DFT results

* a-InGaZnO₄ (cooling rate 3 K/ps), O atom (bonded to 2 In and 2 Zn; 2.63 Å from the defect) at an O vacancy holding two H (charge +2; as one H on metal and a hydroxyl; the missing O was bonded to 2 In and 2 Zn; nearest metals In at 2.1 Å, In at 2.1 Å, Zn at 2.2 Å, Zn at 2.5 Å and Ga at 3.4 Å): r2SCAN (remark: not checked against measurements; a learned potential made the glass; without the cell's charged background, about 0.2 eV higher per unit of positive charge; with the core hole its sign may differ) initial-state O 1s core-level shift (CLS) from the mean O binding energy in the defect-free film 0.43 eV, initial-state ΔBE(O 1s) vs. the same atom without the defect 0.35 eV
* amorphous form of Ga₂O₃, O atom (bonded to 3 Ga; 3.33 Å from the defect) at interstitial H (charge -1; as a hydroxyl; nearest metals Ga at 2.4 Å, Ga at 2.6 Å, Ga at 3.0 Å, Ga at 3.4 Å and Ga at 3.4 Å): r2SCAN (remark: not checked against measurements; a learned potential made the glass; metals trap two of the electrons; includes a lasting rearrangement of the glass; without the cell's charged background, about 0.2 eV higher per unit of positive charge; with the core hole its sign may differ) initial-state O 1s core-level shift (CLS) from the mean O binding energy in the defect-free film -0.33 eV, initial-state ΔBE(O 1s) vs. the same atom without the defect 0.23 eV
* amorphous In-Ga-Zn oxide (In:Ga:Zn = 2:3:1), O atom (bonded to 2 In and 1 Zn; 2.91 Å from the defect) at an O vacancy with one H 2.6 Å away (charge -1; as H on metal; the missing O was bonded to 3 In; the metals nearest to the vacant site are In at 1.5 Å, In at 2.0 Å, In at 2.3 Å, Ga at 3.1 Å and Zn at 3.2 Å): r2SCAN (remark: not checked against measurements; a learned potential made the glass; metals trap two of the electrons, and in HSE06 such forms are almost never as stable as charge +1; without the cell's charged background, about 0.2 eV higher per unit of positive charge; with the core hole its sign may differ) initial-state O 1s core-level shift (CLS) from the mean O binding energy in the defect-free film -0.64 eV, initial-state ΔBE(O 1s) vs. the same atom without the defect -0.22 eV
* amorphous indium zinc oxide with an atomic In:Zn ratio of 5:1, O atom (bonded to 1 In and 3 Zn; 3.23 Å from the defect) at interstitial H (charge +1; as a hydroxyl; nearest metals Zn at 2.4 Å, In at 2.7 Å, In at 2.8 Å, In at 3.0 Å and In at 3.5 Å): r2SCAN (remark: not checked against measurements; a learned potential made the glass; without the cell's charged background, about 0.2 eV higher per unit of positive charge; with the core hole its sign may differ) initial-state O 1s core-level shift (CLS) from the mean O binding energy in the defect-free film 0.10 eV, initial-state ΔBE(O 1s) vs. the same atom without the defect -0.38 eV